Calculated properties

r2SCAN+rVV10 gives the etch step Cl2(g) → Cl (on 1 O and 1 Zr) + Cl (on 2 Zr) (Cl2 breaking its Cl-Cl bond) on bare monoclinic ZrO2(-111) (1.33 nm² cell) a ZPE contribution to the adsorption energy of the unreacted adsorbed state of 0.02 eV and a zero-point vibrational energy correction to the reaction energy, separated reactants to product of 0.03 eV.

r2SCAN meta-GGA predicts that interstitial H near the interface of nitrided SiO2 on the polar faces of 4H-SiC (4.9 Å into the 4H-SiC from interface 1, the Si face, (0001), of 4H-SiC against nitrided SiO2, bonded to 1 C + 1 Si at charge +1, bonded to 2 Si at charge -1) (remark: one site in one model; a metastable level in HSE06; the same calculation in HSE06 missed its lab check) has a thermodynamic transition level ε(+1/0) relative to the 4H-SiC valence band maximum of 2.22 eV.